{"compound": "Co3NiSi4", "space_group": "R3", "system": "-1.5% uniaxial strain along [1-100]", "method": "PBEsol", "V/N [Å³ per atom]": 11}